Simulation summary

[r²SCAN on r²SCAN+rVV10 geometries] (101)-oriented α-cristobalite SiO2 with a single-silanol surface concentration of 4.9 × 10¹⁴ cm⁻², N atom (in a molecule with no bond to the surface; bonded to 2 H and C; accepting an H bond from O, donating an H bond to O) of intact adsorbed BuNH2, surface concentration Γ = 0.61 nm⁻²: Bader charge of N (ground state) = -1.20 e, Bader charge of N (with the core hole, counting its charge) = -1.23 e, adsorbate's gain of Bader electrons with the core hole (which overstates the charge transfer) = 0.14
[r²SCAN with half a core hole] amorphous In-Zn-O with In:Zn = 1:1, O atom (neighbours Zn at 1.93 Å (which has 4 O), Zn at 1.96 Å (4 O), Zn at 2.01 Å (4 O), In at 2.22 Å (6 O)), pristine, quenched model 3, 1 eV broadening, energies calibrated against the measured ZnO peak (remark: not checked against measurements; a learned potential made the glass): peak cross-section of the O K-edge absorption (1st of 2 peaks) = 1.21 Mb, peak cross-section of the O K-edge absorption (2nd of 2 peaks) = 0.37 Mb
[PBEsol + dilute-defect thermodynamics] pentatungsten trisilicide (I4/mcm, tetragonal), Vac_Si, 4-fold site with point symmetry 422 (remark: the same calculation in r2SCAN missed its lab check on diffusion in compounds): effective (Arrhenius) formation energy at 300 °C (stoichiometric crystal) = 0.88 eV, effective (Arrhenius) formation energy at 300 °C (0.2 at.% excess Si) = 1.83 eV, effective (Arrhenius) formation energy at 300 °C (0.2 at.% excess W) = 0.52 eV
[HSE06 on r²SCAN geometries] InGaZnO4 quenched into the amorphous state at 3 K ps⁻¹, Ga atom (bonded to 4 O; 2.87 Å from the defect) at an O vacancy (charge +2; the missing O was bonded to 1 In, 1 Ga and 2 Zn; nearest metals Zn at 2.1 Å, Zn at 2.2 Å, Ga at 2.2 Å, In at 2.3 Å and Ga at 2.9 Å) (remark: such values missed their lab check; a learned potential made the glass): quadrupole coupling C_Q of ⁷¹Ga = 16.7 MHz